Relaxed structures from a DFT study of Au on Os's site at the I2 stacking fault on (0001) in Os (P63/mmc)

They can include metastable forms and reference structures, such as a clean host or a free molecule. Learned potentials proposed many of the starting structures, and made any amorphous part.

A guest at one site (AuOs143), relaxed in r2SCAN:
144
Lattice="8.2144 -4.7426 0 0 9.4852 0 -1.3691 -0.7904 25.9871" pbc="T T T"
Os 6.845 -3.954 2.11
Os 2.737 -1.58 2.108
Os 5.476 -1.582 2.113
Os 1.368 0.79 2.122
Os 4.106 0.79 2.11
Os 6.844 0.79 2.113
Os 0 3.161 2.108
Os 2.737 3.161 2.11
Os 5.475 3.161 2.111
Os 1.368 5.533 2.113
Os 4.106 5.532 2.113
Os -0.001 7.905 2.11
Os 4.107 -2.372 4.271
Os 6.844 -2.371 4.276
Os -0.002 -0.001 4.269
Os 2.74 -0.001 4.27
Os 5.476 -0.001 4.27
Os 1.369 2.373 4.27
Os 4.107 2.371 4.276
Os 6.843 2.37 4.27
Os 0 4.743 4.271
Os 2.737 4.743 4.27
Os 5.474 4.741 4.27
Os 1.368 7.113 4.276
Os 6.844 -3.955 6.433
Os 2.741 -1.58 6.432
Os 5.482 -1.584 6.446
Os 1.369 0.79 6.428
Os 4.108 0.787 6.434
Os 6.846 0.791 6.438
Os 0.002 3.164 6.432
Os 2.736 3.164 6.434
Os 5.471 3.159 6.444
Os 1.369 5.54 6.446
Os 4.108 5.533 6.438
Os -0.003 7.905 6.433
Os -0.007 -0.004 8.548
Os 2.746 -0.003 8.55
Os 1.371 2.379 8.55
Os 4.11 -2.372 8.573
Os 6.86 -2.379 8.59
Os 5.48 -0.001 8.573
Os 4.095 2.364 8.589
Os 6.844 2.371 8.572
Os 0.001 4.746 8.573
Os 2.74 4.747 8.573
Os 5.475 4.742 8.572
Os 1.369 7.131 8.59
Os 5.472 -1.585 10.743
Os 6.842 0.789 10.732
Os 5.473 3.16 10.741
Os 1.363 5.531 10.743
Os 4.104 5.531 10.732
Os 6.768 -3.971 10.751
Os 2.786 -1.636 10.751
Au 1.367 0.789 10.796
Os 4.178 0.773 10.752
Os -0.024 3.231 10.751
Os 2.758 3.232 10.752
Os -0.055 7.846 10.751
Os 5.499 -3.153 13.008
Os 1.372 -0.836 13.049
Os 4.093 -0.779 12.987
Os 6.854 -0.806 13.008
Os -0.038 1.606 13.049
Os 2.784 1.607 13.049
Os 5.461 1.587 13.007
Os 1.372 3.934 12.987
Os 4.105 3.936 13.007
Os 6.867 3.964 12.989
Os 0.019 6.339 13.008
Os 2.729 6.339 13.008
Os 4.108 -2.373 15.168
Os 6.841 -2.368 15.164
Os -0.001 -0.001 15.167
Os 2.738 -0.001 15.166
Os 5.477 -0.002 15.169
Os 1.368 2.371 15.166
Os 4.111 2.374 15.165
Os 6.843 2.37 15.169
Os -0.001 4.744 15.168
Os 2.737 4.744 15.169
Os 5.474 4.741 15.169
Os 1.369 7.108 15.164
Os 5.475 -3.163 17.31
Os 1.369 -0.79 17.309
Os 4.107 -0.791 17.302
Os 6.846 -0.789 17.309
Os 0 1.58 17.309
Os 2.737 1.58 17.309
Os 5.477 1.579 17.309
Os 1.369 3.952 17.302
Os 4.106 3.954 17.309
Os 6.846 3.952 17.302
Os -0.002 6.323 17.31
Os 2.74 6.323 17.309
Os 4.109 -2.371 19.477
Os 6.846 -2.371 19.47
Os 0 0 19.477
Os 2.739 0 19.475
Os 5.476 0 19.477
Os 1.37 2.372 19.475
Os 4.108 2.372 19.471
Os 6.846 2.372 19.475
Os 0.001 4.744 19.477
Os 2.738 4.743 19.477
Os 5.477 4.742 19.475
Os 1.37 7.114 19.47
Os 5.478 -3.162 21.634
Os 1.37 -0.79 21.633
Os 4.108 -0.79 21.629
Os 6.846 -0.79 21.633
Os 0.001 1.581 21.633
Os 2.738 1.581 21.635
Os 5.477 1.581 21.632
Os 1.37 3.953 21.629
Os 4.108 3.953 21.632
Os 6.847 3.953 21.63
Os 0.001 6.325 21.634
Os 2.739 6.324 21.633
Os 4.108 -2.371 23.788
Os 6.846 -2.371 23.784
Os 0 0 23.791
Os 2.739 0 23.786
Os 5.476 0 23.788
Os 1.37 2.372 23.786
Os 4.107 2.371 23.784
Os 6.845 2.371 23.786
Os 0 4.743 23.788
Os 2.738 4.742 23.788
Os 5.476 4.742 23.786
Os 1.369 7.114 23.784
Os 5.476 -3.162 25.947
Os 1.369 -0.79 25.942
Os 4.107 -0.79 25.945
Os 6.845 -0.791 25.946
Os 0 1.581 25.942
Os 2.738 1.581 25.948
Os 5.476 1.581 25.946
Os 1.369 3.952 25.945
Os 4.107 3.952 25.946
Os 6.846 3.952 25.94
Os 0 6.324 25.947
Os 2.738 6.323 25.946

A guest at one site (AuOs143), relaxed in r2SCAN:
144
Lattice="8.2144 -4.7426 0 0 9.4852 0 -1.3691 -0.7904 25.9871" pbc="T T T"
Os 6.842 -3.951 2.11
Os 2.737 -1.581 2.117
Os 5.476 -1.582 2.111
Os 1.371 0.792 2.108
Os 4.106 0.791 2.11
Os 6.845 0.79 2.109
Os 0 3.16 2.117
Os 2.738 3.161 2.11
Os 5.477 3.162 2.117
Os 1.368 5.533 2.111
Os 4.107 5.533 2.109
Os -0.001 7.901 2.11
Os 4.103 -2.37 4.276
Os 6.841 -2.368 4.265
Os 0 0 4.27
Os 2.743 0.002 4.265
Os 5.476 0 4.27
Os 1.373 2.374 4.265
Os 4.11 2.373 4.275
Os 6.845 2.365 4.266
Os -0.001 4.738 4.276
Os 2.738 4.742 4.27
Os 5.47 4.745 4.266
Os 1.37 7.109 4.265
Os 6.833 -3.946 6.388
Os 2.732 -1.576 6.441
Os 5.473 -1.576 6.436
Os 1.383 0.798 6.387
Os 4.113 0.791 6.436
Os 6.843 0.786 6.436
Os 0.001 3.154 6.441
Os 2.742 3.166 6.436
Os 5.484 3.166 6.441
Os 1.372 5.528 6.436
Os 4.102 5.533 6.436
Os -0.001 7.891 6.388
Os 4.107 -2.369 8.582
Os 6.831 -2.348 8.583
Au 0 0 8.618
Os 2.766 0.003 8.584
Os 5.478 0.001 8.585
Os 6.835 2.348 8.584
Os 1.385 2.394 8.584
Os 4.11 2.373 8.581
Os 0.001 4.741 8.582
Os 2.74 4.743 8.585
Os 5.451 4.745 8.584
Os 1.382 7.09 8.583
Os 2.722 -1.579 10.735
Os -0.007 3.147 10.735
Os 5.478 3.163 10.734
Os 6.775 -3.914 10.82
Os 5.471 -1.598 10.753
Os 1.439 0.831 10.821
Os 4.095 0.802 10.753
Os 6.858 0.792 10.755
Os 2.742 3.145 10.753
Os 1.351 5.537 10.753
Os 4.115 5.543 10.755
Os -0.002 7.824 10.82
Os 5.482 -3.168 12.99
Os 1.359 -0.779 12.999
Os 4.126 -0.784 13.011
Os 6.839 -0.775 13.01
Os 0.005 1.566 12.999
Os 2.727 1.575 12.99
Os 5.477 1.567 13.008
Os 1.384 3.965 13.011
Os 4.096 3.96 13.008
Os 6.863 3.962 13.005
Os -0.002 6.332 12.99
Os 2.748 6.31 13.01
Os 4.099 -2.367 15.173
Os 6.842 -2.37 15.171
Os -0.001 0 15.171
Os 2.739 -0.001 15.17
Os 5.475 -0.001 15.162
Os 1.369 2.372 15.17
Os 4.113 2.374 15.175
Os 6.844 2.369 15.169
Os -0.001 4.733 15.173
Os 2.737 4.742 15.162
Os 5.474 4.742 15.169
Os 1.368 7.111 15.171
Os 5.475 -3.161 17.302
Os 1.369 -0.791 17.306
Os 4.107 -0.791 17.311
Os 6.845 -0.791 17.31
Os -0.001 1.581 17.306
Os 2.739 1.582 17.302
Os 5.476 1.581 17.307
Os 1.369 3.952 17.311
Os 4.107 3.952 17.307
Os 6.844 3.952 17.31
Os 0 6.322 17.302
Os 2.737 6.323 17.31
Os 4.108 -2.372 19.473
Os 6.846 -2.371 19.475
Os 0 0 19.47
Os 2.738 0.001 19.472
Os 5.477 0.001 19.467
Os 1.37 2.371 19.472
Os 4.108 2.372 19.475
Os 6.845 2.372 19.472
Os 0 4.743 19.473
Os 2.739 4.743 19.467
Os 5.477 4.742 19.472
Os 1.37 7.115 19.475
Os 5.477 -3.162 21.629
Os 1.369 -0.789 21.631
Os 4.108 -0.79 21.632
Os 6.846 -0.79 21.632
Os 0.001 1.581 21.631
Os 2.738 1.581 21.629
Os 5.478 1.581 21.632
Os 1.37 3.953 21.632
Os 4.108 3.953 21.632
Os 6.847 3.953 21.64
Os 0 6.324 21.629
Os 2.739 6.323 21.632
Os 4.107 -2.371 23.786
Os 6.845 -2.371 23.787
Os 0.002 0.001 23.78
Os 2.738 0 23.785
Os 5.476 0 23.783
Os 1.369 2.371 23.785
Os 4.107 2.371 23.788
Os 6.845 2.37 23.783
Os 0 4.742 23.786
Os 2.738 4.742 23.783
Os 5.475 4.743 23.783
Os 1.369 7.113 23.787
Os 5.476 -3.162 25.938
Os 1.368 -0.79 25.939
Os 4.107 -0.79 25.944
Os 6.845 -0.791 25.944
Os 0 1.58 25.939
Os 2.739 1.581 25.942
Os 5.477 1.582 25.939
Os 1.369 3.952 25.944
Os 4.108 3.952 25.939
Os 6.846 3.952 25.948
Os 0 6.324 25.938
Os 2.738 6.324 25.944

A guest at one site (AuOs143), relaxed in r2SCAN:
144
Lattice="8.2144 -4.7426 0 0 9.4852 0 -1.3691 -0.7904 25.9871" pbc="T T T"
Os 6.839 -3.955 2.108
Os 2.741 -1.585 2.107
Os 5.48 -1.584 2.114
Os 1.368 0.79 2.107
Os 4.112 0.788 2.107
Os 6.845 0.79 2.109
Os -0.002 3.166 2.107
Os 2.739 3.167 2.107
Os 5.471 3.159 2.114
Os 1.368 5.537 2.114
Os 4.106 5.533 2.109
Os -0.005 7.9 2.108
Os -0.016 -0.009 4.221
Os 2.752 -0.009 4.22
Os 1.369 2.388 4.22
Os 4.111 -2.374 4.267
Os 6.849 -2.374 4.277
Os 5.48 -0.003 4.268
Os 4.103 2.369 4.276
Os 6.84 2.369 4.267
Os 0 4.747 4.267
Os 2.738 4.747 4.268
Os 5.471 4.739 4.267
Os 1.368 7.119 4.277
Os 6.81 -3.956 6.445
Os 2.761 -1.61 6.446
Os 5.476 -1.58 6.446
Au 1.37 0.791 6.428
Os 4.143 0.787 6.445
Os 6.846 0.791 6.443
Os -0.014 3.196 6.446
Os 2.753 3.195 6.445
Os 5.477 3.162 6.446
Os 1.369 5.532 6.446
Os 4.108 5.533 6.443
Os -0.021 7.876 6.445
Os 4.115 -2.376 8.594
Os 6.85 -2.372 8.581
Os -0.007 -0.004 8.635
Os 2.746 -0.002 8.636
Os 5.485 -0.002 8.593
Os 1.371 2.379 8.636
Os 4.106 2.37 8.581
Os 6.84 2.366 8.594
Os 5.469 4.74 8.594
Os 0 4.752 8.594
Os 2.74 4.751 8.593
Os 1.371 7.118 8.581
Os 5.47 -1.58 10.747
Os 5.475 3.161 10.749
Os 1.366 5.527 10.747
Os 6.841 -3.967 10.752
Os 2.746 -1.578 10.753
Os 1.363 0.787 10.758
Os 4.107 0.776 10.751
Os 6.839 0.787 10.754
Os 0.006 3.167 10.753
Os 2.725 3.169 10.751
Os 4.101 5.529 10.754
Os -0.015 7.908 10.752
Os 5.484 -3.157 13.009
Os 1.375 -0.802 13.009
Os 4.107 -0.787 13.005
Os 6.849 -0.794 13.009
Os -0.007 1.591 13.009
Os 2.754 1.59 13.011
Os 5.477 1.588 13.009
Os 4.114 3.949 13.009
Os 1.372 3.951 13.005
Os 6.848 3.954 13.005
Os 0.008 6.328 13.009
Os 2.737 6.329 13.009
Os 4.107 -2.372 15.167
Os 6.844 -2.371 15.167
Os -0.001 -0.001 15.166
Os 2.737 -0.001 15.164
Os 5.475 -0.001 15.168
Os 1.368 2.371 15.164
Os 4.107 2.371 15.167
Os 6.844 2.37 15.166
Os -0.001 4.743 15.167
Os 2.737 4.742 15.168
Os 5.475 4.742 15.166
Os 1.368 7.113 15.167
Os 5.476 -3.163 17.305
Os 1.368 -0.79 17.304
Os 4.106 -0.791 17.303
Os 6.845 -0.791 17.305
Os 0 1.58 17.304
Os 2.737 1.58 17.304
Os 5.476 1.58 17.304
Os 1.369 3.952 17.303
Os 4.106 3.952 17.304
Os 6.846 3.953 17.302
Os -0.001 6.324 17.305
Os 2.738 6.323 17.305
Os 4.109 -2.371 19.472
Os 6.846 -2.371 19.47
Os 0 0 19.476
Os 2.74 0 19.471
Os 5.477 0 19.472
Os 1.37 2.373 19.471
Os 4.108 2.372 19.471
Os 6.845 2.372 19.471
Os 0.001 4.743 19.472
Os 2.738 4.743 19.472
Os 5.477 4.742 19.471
Os 1.37 7.115 19.47
Os 5.477 -3.162 21.63
Os 1.37 -0.79 21.628
Os 4.108 -0.79 21.63
Os 6.847 -0.79 21.629
Os 0.001 1.581 21.628
Os 2.739 1.581 21.63
Os 5.477 1.581 21.63
Os 1.37 3.953 21.63
Os 4.108 3.952 21.63
Os 6.846 3.953 21.628
Os 0.001 6.324 21.63
Os 2.739 6.324 21.629
Os 4.108 -2.372 23.782
Os 6.846 -2.371 23.779
Os 0 0 23.788
Os 2.738 0 23.779
Os 5.476 0 23.783
Os 1.369 2.372 23.779
Os 4.107 2.371 23.782
Os 6.844 2.372 23.78
Os 0 4.743 23.782
Os 2.738 4.743 23.783
Os 5.476 4.741 23.78
Os 1.37 7.114 23.779
Os 5.477 -3.163 25.943
Os 1.372 -0.792 25.94
Os 4.107 -0.791 25.942
Os 6.846 -0.79 25.942
Os 0 1.584 25.94
Os 2.737 1.58 25.944
Os 5.476 1.581 25.942
Os 1.368 3.952 25.942
Os 4.107 3.952 25.942
Os 6.842 3.951 25.94
Os 0 6.325 25.943
Os 2.738 6.324 25.942

A guest at one site (AuOs143), relaxed in r2SCAN:
144
Lattice="8.2144 -4.7426 0 0 9.4852 0 -1.3691 -0.7904 25.9871" pbc="T T T"
Os 6.812 -3.956 2.116
Os 2.757 -1.608 2.116
Os 5.475 -1.581 2.115
Au 1.369 0.79 2.12
Os 4.14 0.787 2.116
Os 6.844 0.79 2.116
Os -0.014 3.191 2.116
Os 2.752 3.192 2.116
Os 5.476 3.162 2.115
Os 1.368 5.531 2.115
Os 4.106 5.532 2.116
Os -0.02 7.877 2.116
Os 4.111 -2.373 4.284
Os 6.85 -2.375 4.273
Os -0.016 -0.009 4.333
Os 2.753 -0.009 4.334
Os 5.48 -0.003 4.284
Os 1.369 2.389 4.334
Os 4.102 2.368 4.273
Os 6.841 2.369 4.284
Os 0 4.747 4.284
Os 2.738 4.747 4.284
Os 5.472 4.74 4.284
Os 1.369 7.12 4.273
Os 5.482 -1.584 6.445
Os 5.472 3.159 6.446
Os 1.369 5.539 6.445
Os 6.84 -3.953 6.455
Os 2.742 -1.585 6.455
Os 1.369 0.79 6.452
Os 4.113 0.79 6.454
Os 6.846 0.791 6.451
Os -0.002 3.167 6.455
Os 2.74 3.167 6.454
Os 4.108 5.534 6.451
Os -0.003 7.9 6.455
Os 4.109 -2.371 8.59
Os 6.846 -2.37 8.588
Os -0.002 -0.001 8.591
Os 2.742 -0.001 8.591
Os 5.477 0 8.59
Os 1.37 2.375 8.591
Os 4.108 2.372 8.587
Os 6.846 2.372 8.59
Os 0.002 4.744 8.59
Os 2.739 4.744 8.59
Os 5.477 4.743 8.59
Os 1.37 7.114 8.588
Os 5.473 -1.582 10.75
Os 1.364 0.788 10.744
Os 6.841 0.788 10.749
Os 1.366 5.531 10.75
Os 4.102 5.53 10.749
Os 6.843 -3.958 10.755
Os 2.738 -1.581 10.755
Os 4.105 0.786 10.754
Os -0.001 3.162 10.755
Os 2.733 3.162 10.754
Os 5.472 3.159 10.751
Os -0.007 7.905 10.755
Os 5.482 -3.161 13.003
Os 1.375 -0.792 13.001
Os 4.108 -0.788 13
Os 6.851 -0.791 13.002
Os 0.002 1.586 13.001
Os 2.743 1.583 13.005
Os 5.478 1.584 13.001
Os 1.372 3.951 13
Os 4.111 3.952 13.001
Os 6.847 3.953 12.998
Os 0.003 6.329 13.003
Os 2.74 6.329 13.002
Os 4.107 -2.372 15.162
Os 6.844 -2.372 15.161
Os -0.002 -0.001 15.166
Os 2.737 0 15.161
Os 5.476 -0.001 15.162
Os 1.368 2.371 15.161
Os 4.106 2.371 15.162
Os 6.844 2.371 15.162
Os -0.001 4.743 15.162
Os 2.737 4.743 15.162
Os 5.475 4.742 15.162
Os 1.368 7.114 15.161
Os 5.475 -3.162 17.302
Os 1.369 -0.79 17.298
Os 4.107 -0.791 17.3
Os 6.845 -0.79 17.301
Os 0 1.58 17.298
Os 2.737 1.58 17.301
Os 5.476 1.58 17.3
Os 1.369 3.952 17.3
Os 4.106 3.952 17.3
Os 6.845 3.952 17.298
Os -0.001 6.323 17.302
Os 2.738 6.323 17.301
Os 4.108 -2.371 19.467
Os 6.847 -2.371 19.462
Os 0 0 19.474
Os 2.738 0 19.462
Os 5.477 0 19.468
Os 1.369 2.372 19.462
Os 4.107 2.371 19.466
Os 6.845 2.372 19.463
Os 0.001 4.743 19.467
Os 2.739 4.743 19.468
Os 5.477 4.742 19.463
Os 1.37 7.115 19.462
Os 5.478 -3.162 21.63
Os 1.372 -0.791 21.624
Os 4.108 -0.79 21.625
Os 6.846 -0.79 21.625
Os 0.001 1.584 21.624
Os 2.738 1.581 21.63
Os 5.477 1.581 21.625
Os 1.369 3.953 21.625
Os 4.108 3.952 21.625
Os 6.844 3.951 21.624
Os 0.001 6.325 21.63
Os 2.739 6.324 21.625
Os 4.111 -2.373 23.786
Os 6.844 -2.366 23.776
Os 0 0 23.778
Os 2.744 -0.002 23.776
Os 5.476 0 23.781
Os 1.37 2.377 23.776
Os 4.103 2.369 23.785
Os 6.841 2.368 23.777
Os 0 4.747 23.786
Os 2.738 4.743 23.781
Os 5.471 4.74 23.777
Os 1.373 7.11 23.776
Os 5.481 -3.165 25.949
Os 1.383 -0.798 25.89
Os 4.112 -0.793 25.939
Os 6.846 -0.786 25.939
Os 0 1.596 25.89
Os 2.733 1.578 25.949
Os 5.472 1.578 25.939
Os 4.102 3.95 25.939
Os 6.832 3.944 25.891
Os 1.37 3.957 25.939
Os 0 6.33 25.949
Os 2.743 6.321 25.939

A guest at one site (AuOs143), relaxed in r2SCAN:
144
Lattice="8.2144 -4.7426 0 0 9.4852 0 -1.3691 -0.7904 25.9871" pbc="T T T"
Os 2.732 -1.578 2.113
Os 5.47 -1.579 2.124
Os 4.111 0.794 2.124
Os 6.845 0.784 2.124
Os 0 3.155 2.113
Os 2.743 3.164 2.124
Os 5.48 3.164 2.113
Os 1.368 5.527 2.124
Os 4.101 5.536 2.124
Os 6.831 -3.945 2.17
Os 1.382 0.798 2.17
Os -0.001 7.888 2.17
Os 4.102 -2.369 4.277
Os 6.841 -2.369 4.286
Os 0 0 4.284
Os 2.743 0.002 4.285
Os 5.476 0 4.281
Os 1.373 2.374 4.285
Os 4.111 2.373 4.278
Os 6.844 2.365 4.285
Os -0.001 4.738 4.277
Os 2.738 4.742 4.281
Os 5.47 4.745 4.285
Os 1.369 7.109 4.286
Os 2.739 -1.58 6.446
Os 5.477 -1.58 6.449
Os 4.108 0.79 6.45
Os 0.001 3.162 6.446
Os 2.739 3.162 6.45
Os 5.477 3.162 6.447
Os 1.37 5.533 6.449
Os 6.843 -3.951 6.451
Os 1.372 0.792 6.452
Os 6.846 0.791 6.451
Os 4.108 5.534 6.451
Os 0 7.902 6.451
Os 4.108 -2.37 8.589
Os 6.846 -2.372 8.592
Os 0.001 0.001 8.582
Os 2.739 0.001 8.591
Os 5.477 0 8.588
Os 1.371 2.371 8.591
Os 4.108 2.372 8.589
Os 6.847 2.372 8.592
Os 0.001 4.742 8.589
Os 2.739 4.743 8.588
Os 5.478 4.744 8.592
Os 1.369 7.114 8.592
Os 6.84 -3.952 10.749
Os 2.733 -1.584 10.746
Os 5.474 -1.584 10.747
Os 4.103 0.789 10.747
Os 6.842 0.79 10.748
Os -0.005 3.159 10.746
Os 2.735 3.159 10.747
Os 5.47 3.158 10.745
Os 1.366 5.532 10.747
Os 4.105 5.531 10.748
Os -0.003 7.9 10.749
Os 1.367 0.789 10.751
Os 5.478 -3.162 12.999
Os 1.372 -0.785 13
Os 4.112 -0.787 13.001
Os 6.848 -0.786 13.002
Os 0.007 1.58 13
Os 2.739 1.581 13
Os 5.482 1.581 13.001
Os 1.375 3.955 13.001
Os 4.11 3.957 13.001
Os 6.851 3.955 13.008
Os 0.001 6.325 12.999
Os 2.744 6.323 13.002
Os 4.106 -2.371 15.161
Os 6.844 -2.371 15.161
Os -0.001 -0.001 15.158
Os 2.738 -0.001 15.16
Os 5.475 -0.001 15.16
Os 1.368 2.371 15.16
Os 4.107 2.371 15.162
Os 6.844 2.37 15.158
Os -0.001 4.741 15.161
Os 2.737 4.742 15.16
Os 5.475 4.742 15.158
Os 1.368 7.113 15.161
Os 5.476 -3.162 17.294
Os 1.368 -0.79 17.294
Os 4.107 -0.791 17.298
Os 6.845 -0.791 17.298
Os 0 1.58 17.294
Os 2.738 1.581 17.297
Os 5.476 1.581 17.295
Os 1.368 3.952 17.298
Os 4.107 3.952 17.295
Os 6.845 3.952 17.304
Os -0.001 6.323 17.294
Os 2.737 6.324 17.298
Os 4.107 -2.372 19.466
Os 6.846 -2.372 19.47
Os 0.004 0.002 19.463
Os 2.739 0.001 19.466
Os 5.477 0 19.466
Os 1.37 2.371 19.466
Os 4.109 2.372 19.47
Os 6.846 2.368 19.463
Os 0 4.743 19.466
Os 2.739 4.743 19.466
Os 5.474 4.745 19.463
Os 1.369 7.115 19.47
Os 5.474 -3.158 21.622
Os 1.374 -0.788 21.622
Os 4.108 -0.79 21.625
Os 6.846 -0.795 21.63
Os 0.004 1.584 21.622
Os 2.743 1.584 21.63
Os 5.476 1.576 21.622
Os 1.37 3.953 21.625
Os 4.103 3.954 21.622
Os 6.847 3.953 21.621
Os 0.002 6.32 21.622
Os 2.735 6.326 21.63
Os 0.014 0.008 23.733
Os 6.845 2.356 23.732
Os 5.463 4.749 23.732
Os 4.102 -2.368 23.778
Os 6.845 -2.378 23.789
Os 2.744 0.003 23.777
Os 5.476 -0.006 23.778
Os 1.374 2.375 23.777
Os 4.112 2.374 23.788
Os 0 4.737 23.778
Os 2.733 4.745 23.778
Os 1.364 7.117 23.789
Os 5.455 -3.133 25.947
Os 1.404 -0.786 25.947
Os 4.107 -0.79 25.948
Os 6.845 -0.79 25.947
Os 5.461 1.548 25.947
Os 0.021 1.609 25.947
Os 2.738 1.581 25.948
Os 1.369 3.952 25.948
Os 4.071 3.955 25.947
Au 6.845 3.952 25.944
Os 0.014 6.291 25.947
Os 2.739 6.323 25.947
